r²SCAN predicts that Pd4SnSb in No. 62 has a computed band gap with spin-orbit coupling of 0.00 eV.

r²SCAN predicts that Hf3Pd in No. 123 has a computed band gap with spin-orbit coupling of 0.00 eV.

r²SCAN gives La5Co2Pt in No. 140 a computed band gap with spin-orbit coupling of 0.00 eV.

HSE06 gives RbAuBi2 in P2/m a computed band gap with spin-orbit coupling of 0.00 eV.

r²SCAN gives LaMgPtAu in No. 160 a computed band gap with spin-orbit coupling of 0.00 eV.

r²SCAN predicts that RhIrZnGe in No. 216 has a computed band gap with spin-orbit coupling of 0.00 eV.

r²SCAN predicts that Zr4AgAu in P4/mmm has a computed band gap with spin-orbit coupling of 0.00 eV.

r²SCAN predicts that NiPd2Pt6 in No. 12 has a computed band gap with spin-orbit coupling of 0.00 eV.

r²SCAN gives Nb3V3Pt2 in No. 25 a computed band gap with spin-orbit coupling of 0.00 eV.

r²SCAN+rVV10 gives cubic perovskite CsHgCl3 a computed band gap with spin-orbit coupling of 0.00 eV.

r²SCAN gives CaYIr2Ga in No. 44 a computed band gap with spin-orbit coupling of 0.00 eV.

r²SCAN gives MoRh5Pt2 in Pbam a computed band gap with spin-orbit coupling of 0.00 eV.

r²SCAN gives Ba2Ga3Sn in Fmmm a computed band gap with spin-orbit coupling of 0.00 eV.

r²SCAN gives ZrWMn in No. 74 a computed band gap with spin-orbit coupling of 0.00 eV.

r²SCAN predicts that Hf2WCr3 in No. 166 has a computed band gap with spin-orbit coupling of 0.00 eV.

HSE06 gives K2Tl2Te2Se in C2/m a computed band gap with spin-orbit coupling of 0.00 eV.